{"compound": "m-HfO₂", "system": "Si_Hf–Ti_Hf center, charge -1, spin 1/2, about C1 symmetry, nucleus: Ti with 7 O at 2.01 to 2.33 Å and 1 Si at 2.83 Å, part of the defect and with the most spin", "method": "PBEsol on HSE06 geometries", "remark": "not checked against measurements", "quadrupole coupling eQVzz/h of ⁴⁷Ti [MHz]": -42.9}
{"compound": "wurtzite AlN", "space_group": "#186", "system": "Ge_Al–Ti_Al center, charge +1, spin 1/2, about Cs symmetry, nucleus: Ti with 4 N at 1.95 to 2.11 Å, part of the defect and with the most spin", "method": "PBEsol on HSE06 geometries", "remark": "not checked against measurements", "quadrupole coupling eQVzz/h of ⁴⁷Ti [MHz]": -30.1}
{"compound": "anatase (TiO₂)", "system": "Co_Ti center, charge 0, spin 1/2, about C2v symmetry, nucleus: Ti with 6 O at 1.94 to 1.96 Å, 3.74 Å from the atom with the most spin, mean of 2 alike", "method": "PBEsol on HSE06 geometries", "remark": "not checked against measurements; a lower, rearranged state exists", "quadrupole coupling eQVzz/h of ⁴⁷Ti [MHz]": 10.8}
{"compound": "cubic MgO", "space_group": "#225", "system": "Ga_Mg–Ti_Mg center, charge 0, spin 1/2, about C2v symmetry, nucleus: Ti with 6 O at 2.05 to 2.34 Å, part of the defect and with the most spin", "method": "PBEsol on HSE06 geometries", "remark": "not checked against measurements; this charge is never the stable one", "quadrupole coupling eQVzz/h of ⁴⁷Ti [MHz]": 25.6}
{"compound": "ordered Hf₀.₅Zr₀.₅O₂", "space_group": "#7", "system": "C_O–Ti_Hf center, polar orthorhombic phase, Hf and Zr in alternate (001) planes, charge -1, spin 1/2, on the O site with 2 Hf and 1 Zr at a mean 2.11 Å, about C1 symmetry, nucleus: Ti with 1 C at 1.90 Å and 6 O at 2.06 to 2.42 Å, part of the defect, 1.9 Å from the atom with the most spin", "method": "PBEsol on HSE06 geometries", "remark": "not checked against measurements; this charge is never the stable one", "quadrupole coupling eQVzz/h of ⁴⁷Ti [MHz]": -51.4}
{"compound": "hafnon (HfSiO₄)", "system": "P_Si–Ti_Hf center, charge -1, spin 1, about Cs symmetry, nucleus: Ti with 7 O at 2.13 to 2.46 Å, part of the defect and with the most spin", "method": "r²SCAN on HSE06 geometries", "remark": "not checked against measurements; the sign means little, as η is near 1", "quadrupole coupling eQVzz/h of ⁴⁷Ti [MHz]": -48.3}